r2SCAN meta-GGA gives tetragonal LaRhNiSnSb in P4/nmm ((100) plane strained biaxially by -1%) a c lattice constant of 10.39 Å, a mass density of 8.794 g cm⁻³, a nearest-neighbor distance averaged over all atoms of 2.689 Å, a distance from lanthanum to the closest atom in its first coordination shell of 3.335 Å, a d_max from La to its first coordination shell of 3.449 Å and an ε⊥ (normal to the (100) plane) of 0.864 %.